Simulation summary

CoRhTaO6 (P42nm) was studied in r2SCAN+U, where its volume equals 10.3 Å³/atom.